Computed values

* transition state in the aqueous cleavage of the Nb-N bond of NbO(OH)2-NHNbO(OH)2 (a cluster model of the oxidised surface of a nitride of Nb) by acid hydrolysis with H3O⁺, 3 further explicit waters, etchant at 1 mol/L, hydrolysis; at this point: Nb-N breaks: ωB97M-V/SMD//B3LYP-D4 Nb-N Wiberg bond order (bond to the leaving group) 0.05, intrinsic atomic orbital charge on the central Nb 1.86 e, intrinsic atomic orbital charge on the leaving N -0.89 e